r2SCAN with spin–orbit coupling gives p-type conduction in GaMgN [#129] (remark: The undoped crystal's own electrons and holes change the coefficient by 10 μV/K or more up to 10²¹ per cm³ at 300 K, up to 10²¹ at 600 K and up to 10²¹ at 900 K, and the second set's often at heavier doping and lower temperature too. Those values, of which some even have their sign reversed, hang on the overlap, and on giving electrons and holes the same relaxation time. r2SCAN can close a real gap) a Seebeck coefficient at 900 K and a carrier concentration of 1e+18 cm⁻³ of -6 uV/K, a Seebeck coefficient at 900 K and a carrier concentration of 1e+19 cm⁻³ of -6 uV/K, a Seebeck coefficient at 900 K and a carrier concentration of 1e+20 cm⁻³ of -6 uV/K and a Seebeck coefficient at 900 K and a carrier concentration of 1e+21 cm⁻³ of -6 uV/K. r2SCAN with spin–orbit coupling gives CB electrons in AgAsS [#62] (remark: The undoped crystal's own electrons and holes change the coefficient by 10 μV/K or more up to 10¹⁹ per cm³ at 300 K, up to 10¹⁹ at 600 K and up to 10²⁰ at 900 K, and the second set's often at heavier doping and lower temperature too. Those values hang on the gap, and on giving electrons and holes the same relaxation time. r2SCAN usually makes a gap too narrow. HSE06 gives these bands a gap of 0.60 eV) a Seebeck coefficient at 900 K and a carrier concentration of 1e+18 cm⁻³ of -75 uV/K, a Seebeck coefficient at 900 K and a carrier concentration of 1e+19 cm⁻³ of -101 uV/K, a Seebeck coefficient at 900 K and a carrier concentration of 1e+20 cm⁻³ of -196 uV/K and a Seebeck coefficient at 900 K and a carrier concentration of 1e+21 cm⁻³ of -81 uV/K. HSE06 with spin–orbit coupling gives CB electrons in PtSrGe [#198] a Seebeck coefficient at 900 K and a carrier concentration of 1e+18 cm⁻³ of 20 uV/K, a Seebeck coefficient at 900 K and a carrier concentration of 1e+19 cm⁻³ of 20 uV/K, a Seebeck coefficient at 900 K and a carrier concentration of 1e+20 cm⁻³ of 19 uV/K and a Seebeck coefficient at 900 K and a carrier concentration of 1e+21 cm⁻³ of 19 uV/K. HSE06 with spin–orbit coupling predicts that p-type conduction in Nb2Li6O7 [#2] has a Seebeck coefficient at 900 K and a carrier concentration of 1e+18 cm⁻³ of 744 uV/K, a Seebeck coefficient at 900 K and a carrier concentration of 1e+19 cm⁻³ of 566 uV/K, a Seebeck coefficient at 900 K and a carrier concentration of 1e+20 cm⁻³ of 368 uV/K and a Seebeck coefficient at 900 K and a carrier concentration of 1e+21 cm⁻³ of 170 uV/K. r2SCAN with spin–orbit coupling gives CB electrons in ZrSe2S [#11] (remark: The undoped crystal's own electrons and holes change the coefficient by 10 μV/K or more up to 10¹⁹ per cm³ at 900 K, and the second set's often at heavier doping and lower temperature too. Those values hang on the gap, and on giving electrons and holes the same relaxation time. r2SCAN usually makes a gap too narrow. HSE06 gives these bands a gap of 1.25 eV) a Seebeck coefficient at 900 K and a carrier concentration of 1e+18 cm⁻³ of -429 uV/K, a Seebeck coefficient at 900 K and a carrier concentration of 1e+19 cm⁻³ of -464 uV/K, a Seebeck coefficient at 900 K and a carrier concentration of 1e+20 cm⁻³ of -293 uV/K and a Seebeck coefficient at 900 K and a carrier concentration of 1e+21 cm⁻³ of -125 uV/K. r2SCAN with spin–orbit coupling gives holes in SrCaP2 [P-62m] (remark: The undoped crystal's own electrons and holes change the coefficient by 10 μV/K or more up to 10¹⁹ per cm³ at 900 K, and the second set's often at heavier doping and lower temperature too. Those values hang on the gap, and on giving electrons and holes the same relaxation time. r2SCAN usually makes a gap too narrow. HSE06 gives these bands a gap of 1.11 eV) a Seebeck coefficient at 900 K and a carrier concentration of 1e+18 cm⁻³ of 41 uV/K, a Seebeck coefficient at 900 K and a carrier concentration of 1e+19 cm⁻³ of 398 uV/K, a Seebeck coefficient at 900 K and a carrier concentration of 1e+20 cm⁻³ of 245 uV/K and a Seebeck coefficient at 900 K and a carrier concentration of 1e+21 cm⁻³ of 87 uV/K. HSE06 with spin–orbit coupling predicts that CB electrons in Ga2Ba3N4 [#52] has a Seebeck coefficient at 900 K and a carrier concentration of 1e+18 cm⁻³ of -520 uV/K, a Seebeck coefficient at 900 K and a carrier concentration of 1e+19 cm⁻³ of -324 uV/K and a Seebeck coefficient at 900 K and a carrier concentration of 1e+20 cm⁻³ of -147 uV/K. r2SCAN with spin–orbit coupling gives holes in Sr2In2O5 [C2/m] a Seebeck coefficient at 900 K and a carrier concentration of 1e+18 cm⁻³ of 805 uV/K, a Seebeck coefficient at 900 K and a carrier concentration of 1e+19 cm⁻³ of 606 uV/K, a Seebeck coefficient at 900 K and a carrier concentration of 1e+20 cm⁻³ of 408 uV/K and a Seebeck coefficient at 900 K and a carrier concentration of 1e+21 cm⁻³ of 213 uV/K. HSE06 with spin–orbit coupling predicts that electrons in Ba2BiInO6 [Fm-3m] has a Seebeck coefficient at 900 K and a carrier concentration of 1e+18 cm⁻³ of -371 uV/K, a Seebeck coefficient at 900 K and a carrier concentration of 1e+19 cm⁻³ of -207 uV/K and a Seebeck coefficient at 900 K and a carrier concentration of 1e+20 cm⁻³ of -71 uV/K. r2SCAN with spin–orbit coupling gives CB electrons in alpha-SrSiO3 [#15] a Seebeck coefficient at 900 K and a carrier concentration of 1e+18 cm⁻³ of -541 uV/K, a Seebeck coefficient at 900 K and a carrier concentration of 1e+19 cm⁻³ of -344 uV/K and a Seebeck coefficient at 900 K and a carrier concentration of 1e+20 cm⁻³ of -161 uV/K. HSE06 with spin–orbit coupling gives p-type conduction in fluorite CaF2 a Seebeck coefficient at 900 K and a carrier concentration of 1e+18 cm⁻³ of 915 uV/K, a Seebeck coefficient at 900 K and a carrier concentration of 1e+19 cm⁻³ of 717 uV/K, a Seebeck coefficient at 900 K and a carrier concentration of 1e+20 cm⁻³ of 519 uV/K and a Seebeck coefficient at 900 K and a carrier concentration of 1e+21 cm⁻³ of 324 uV/K. r2SCAN with spin–orbit coupling predicts that holes in CsB9H14 [P-1] (remark: The holes are so heavy that they may hop rather than move in bands, which the calculation assumes) has a Seebeck coefficient at 900 K and a carrier concentration of 1e+18 cm⁻³ of 779 uV/K, a Seebeck coefficient at 900 K and a carrier concentration of 1e+19 cm⁻³ of 581 uV/K, a Seebeck coefficient at 900 K and a carrier concentration of 1e+20 cm⁻³ of 382 uV/K and a Seebeck coefficient at 900 K and a carrier concentration of 1e+21 cm⁻³ of 175 uV/K. HSE06 with spin–orbit coupling gives holes in TlPO3 [P21/c] a Seebeck coefficient at 900 K and a carrier concentration of 1e+18 cm⁻³ of 841 uV/K, a Seebeck coefficient at 900 K and a carrier concentration of 1e+19 cm⁻³ of 642 uV/K, a Seebeck coefficient at 900 K and a carrier concentration of 1e+20 cm⁻³ of 444 uV/K and a Seebeck coefficient at 900 K and a carrier concentration of 1e+21 cm⁻³ of 244 uV/K. HSE06 with spin–orbit coupling predicts that CB electrons in ordered Mg0.6Hg0.4Se [#119] has a Seebeck coefficient at 900 K and a carrier concentration of 1e+18 cm⁻³ of -409 uV/K, a Seebeck coefficient at 900 K and a carrier concentration of 1e+19 cm⁻³ of -220 uV/K and a Seebeck coefficient at 900 K and a carrier concentration of 1e+20 cm⁻³ of -77 uV/K. r2SCAN with spin–orbit coupling predicts that CB electrons in PaRb2F7 [#15] (remark: The electrons are so heavy that they may hop rather than move in bands, which the calculation assumes) has a Seebeck coefficient at 900 K and a carrier concentration of 1e+18 cm⁻³ of -895 uV/K, a Seebeck coefficient at 900 K and a carrier concentration of 1e+19 cm⁻³ of -697 uV/K, a Seebeck coefficient at 900 K and a carrier concentration of 1e+20 cm⁻³ of -498 uV/K and a Seebeck coefficient at 900 K and a carrier concentration of 1e+21 cm⁻³ of -299 uV/K. HSE06 with spin–orbit coupling predicts that p-type conduction in C6H12O14P2Zn [#2] (remark: The holes are so heavy that they may hop rather than move in bands, which the calculation assumes) has a Seebeck coefficient at 900 K and a carrier concentration of 1e+18 cm⁻³ of 796 uV/K, a Seebeck coefficient at 900 K and a carrier concentration of 1e+19 cm⁻³ of 598 uV/K, a Seebeck coefficient at 900 K and a carrier concentration of 1e+20 cm⁻³ of 399 uV/K and a Seebeck coefficient at 900 K and a carrier concentration of 1e+21 cm⁻³ of 197 uV/K.